Computed values

crystal & space group & case & theory & remark & result \\
\hline
C1 N5 Nb1 Ti5 & P3m1 & Cᵢ⁰ center, supercell of 48 atoms & optB88-vdW & - & density of electronic states g(E) within roughly 0.4 eV on either side of the Fermi level 0.388 states/eV per atom \\
Y8C3NS4 & R-3m & neutral C vacancy, 32-atom cell, from the pure elements & SevenNet-l3i5 (machine-learned potential) & - & defect formation energy 1.3 eV \\
Ag14GaSn & Amm2 & neutral Ag vacancy (site 5 of 7), 32-atom cell & DFT-PBEsol & - & density of electronic states g(E) within roughly 0.4 eV on either side of the Fermi level 0.301 states/eV per atom \\
C3 W2 Zr2 & R3̄m & Mo_W center, site fraction 1/8 & DFT (r2SCAN) & - & lattice parameter along the a axis 3.165 angstrom; cell parameter along the c axis 30.68 angstrom; average distance from the impurity site to the 3 nearest atoms 2.141 angstrom; lattice volume change on a per-atom basis 0.056 % \\
Mo1 Nb2 S8 Sn1 & P3m1 & - & rMS-RPBEl & - & density of electronic states g(E) within roughly 0.4 eV on either side of the Fermi level 0.275 states/eV per atom; DOS spin polarization near E_F -28.42 %; maximum local spin moment 0.469 μ_B \\
Al2 As1 In2 P3 & Cm & Sn_As center, site fraction 1/4 & DFT (r2SCAN) & doubtful: the moment doesn't fit the electron count, so bands are partly filled on this k-mesh & net spin magnetisation per cell 0.632 μ_B; maximum local spin moment 0.097 μ_B \\
Ca1 Hg2 & P6/mmm & Vac_Hg⁰ center, Hg-rich case, periodic cell with 36 atoms & DFT (r2SCAN) & - & defect formation energy 1.2 eV \\
Hf2 S7 Se3 Zr3 & Cm & two-dimensional structure, 1 layer thick & r²SCAN+rVV10 & - & ionization energy 6.3 eV \\
calcium metagermanate(112̄0) surface & R3̄ & 5.2 Å thick film & hybrid DFT (HSE06) & - & CBM depth below vacuum 2.4 eV \\
Li2 O3 Ta1(010) surface & C2/m & 8.8 Å thick film & hybrid DFT (HSE06) & - & CBM depth below vacuum 2.1 eV \\
H6 Ru1 Sr2(110) surface & Fm3̄m & 10.6 Å thick film & TPSS & - & ionization energy 3.9 eV \\
Ga1 La2 Ni4 Si3 & P4̄m2 & Ga_Ni⁰ center (site 2 of 3), 30 atoms per supercell, pure elements as reference & hybrid DFT (HSE06) & doubtful: it includes the strain energy of another functional's geometry & defect formation energy 0.0 eV \\